r²SCAN+U shifted to the HSE06 gap run on YBi3Cr4O12 (Pm) finished: n (E ∥ b, λ = 589 nm) = 2.48, refractive index at 17° from [001] at a wavelength of 589 nm = 2.49, refractive index at 589 nm for light polarized at 17° to a = 2.50
r²SCAN+rVV10 shifted to the HSE06 gap run on Y2Ag3ScTe6 (C2/m) finished: refractive index at 589 nm for light polarized at 34° to a = 3.70, refractive index at 46° from [001] at a wavelength of 589 nm = 4.16, n (E ∥ b, λ = 589 nm) = 4.28
r²SCAN shifted to the HSE06 gap+SOC run on Bi1 Li2 S4 Y1 (P2/m, monoclinic) finished: refractive index at 589 nm for light polarized at 9° to a = 2.94, refractive index approximately perpendicular to (001) at a wavelength of 589 nm = 3.16, n (E ∥ b, λ = 589 nm) = 3.17
r²SCAN shifted to the HSE06 gap run on Ag2 B4 O7 (P-1, triclinic) finished: RI (λ = 589 nm, close to the ac-plane normal) = 1.75, refractive index at 589 nm for light polarized at 28° to a = 1.77, refractive index at 12° from [001] at a wavelength of 589 nm = 1.78